Computed values

* tetragonal Zr₂Si (space group I4/mcm, no. 140), jump of one matrix zirconium atom into an adjacent vacant zirconium site, 2.96 Å jump with fractional vector -0.32, -0.32, 0: r2SCAN + a wind-force scattering model (remark: this method missed its lab check; rough, as the atom's moment jumps along the path; not relaxed in its magnetic state; its sign is often wrong in transition metals) electron-wind coefficient K, the wind's effective charge times the resistivity (negative if pushed along the electron flow) (current along the jump) 271 μΩ cm
* cubic OsSi (space group Pm-3m, no. 221), jump of one matrix osmium atom into an adjacent vacant osmium site, 2.94 Å jump with fractional vector 1, 0, 0: r2SCAN + a wind-force scattering model (remark: this method missed its lab check; the scattering model may not suit this case; its sign is often wrong in transition metals) electron-wind coefficient K, the wind's effective charge times the resistivity (negative if pushed along the electron flow) (current along the jump) -612 μΩ cm
* Os2Al3 (space group I4/mmm), jump of one host Al atom into a neighboring Al vacancy, 2.68 Å jump with fractional vector -0.5, -0.5, 0.11, from the 4e Al site to an equivalent one: LAK + a wind-force scattering model (remark: the same calculation in r2SCAN missed its lab check; its sign is often wrong in transition metals) electron-wind coefficient K, the wind's effective charge times the resistivity (negative if pushed along the electron flow) (current along the jump) -151 μΩ cm
* Mo (space group Im-3m), jump of one solute Pd atom into a neighboring Mo vacancy, 2.73 Å jump with fractional vector 0.5, 0.5, 0.5: PBEsol + a wind-force scattering model (remark: the same calculation in r2SCAN missed its lab check; its sign is often wrong in transition metals) electron-wind coefficient K, the wind's effective charge times the resistivity (negative if pushed along the electron flow) (current along the jump) -132 μΩ cm
* orthorhombic HfAl (space group Cmcm, no. 63), jump of one matrix aluminum atom into an adjacent vacant aluminum site, 3.25 Å jump with fractional vector 1, 0, 0: r2SCAN + a wind-force scattering model (remark: this method missed its lab check; its sign is often wrong in transition metals) electron-wind coefficient K, the wind's effective charge times the resistivity (negative if pushed along the electron flow) (current along the jump) 126 μΩ cm
* cubic Al₂Lu (space group Fd-3m, no. 227), jump of one matrix aluminum atom into an adjacent vacant aluminum site, 2.72 Å jump with fractional vector 0.25, 0, 0.25: RPBE + a wind-force scattering model (remark: the same calculation in r2SCAN missed its lab check; its sign is often wrong in transition metals) electron-wind coefficient K, the wind's effective charge times the resistivity (negative if pushed along the electron flow) (current along the jump) -183 μΩ cm
* cubic Al₂Y (space group Fd-3m, no. 227), jump of one matrix yttrium atom into an adjacent vacant yttrium site, 3.4 Å jump with fractional vector -0.25, 0.25, 0.25: PBEsol + a wind-force scattering model (remark: the same calculation in r2SCAN missed its lab check; its sign is often wrong in transition metals) electron-wind coefficient K, the wind's effective charge times the resistivity (negative if pushed along the electron flow) (current along the jump) -285 μΩ cm
* cubic Nb (space group Im-3m, no. 229), hop of a single Ir impurity into an adjacent Nb vacancy, 2.86 Å jump with fractional vector 0.5, 0.5, 0.5: LAK + a wind-force scattering model (remark: the same calculation in r2SCAN missed its lab check; its sign is often wrong in transition metals) electron-wind coefficient K, the wind's effective charge times the resistivity (negative if pushed along the electron flow) (current along the jump) 94 μΩ cm